DFT results

1. Mo_4 cluster on 1L-WSe2, unreacted with the surface: rev-vdW-DF2 (remark: the same calculation in r2SCAN+rVV10 missed its lab check; rests on an intact structure that is metastable against reacting with the surface) energy of the heaped or upright form less the flat-lying form -0.40 eV
2. Co_5 cluster on a 1T-PtSe2 monolayer, unreacted with the surface: r²SCAN+rVV10 (remark: this method missed its lab check; rests on an intact structure that is metastable against reacting with the surface; the flat form isn't level) energy of the heaped or upright form less the flat-lying form 0.07 eV
3. a 6-atom Rh cluster on bare MgO(100), unreacted with the surface: PBEsol (remark: the same calculation in r2SCAN+rVV10 missed its lab check; the program warned about an electronic state) energy of the heaped or upright form less the flat-lying form -2.47 eV
4. a 4-atom Ir cluster on TiN(111), with a full layer of O in the places of the next N, and H on one O in three, unreacted with the surface: r²SCAN+rVV10 (remark: this method missed its lab check; a larger cell may hold a lower, longer shape; rests on an intact structure that is metastable against reacting with the surface; an idealized termination; the flat form isn't level) energy of the heaped or upright form less the flat-lying form -0.82 eV